IrAl (CsCl prototype), Σ5 (310)[001] symmetric tilt GB, W on Ir site, solute on the Ir site 2.1 Å away from the interface plane, boundary area of 0.85 nm² per solute atom
functional: r2SCAN
remark: not checked against measurements
segregation energy from a substitutional site in bulk IrAl (negative if bound): 0.86 eV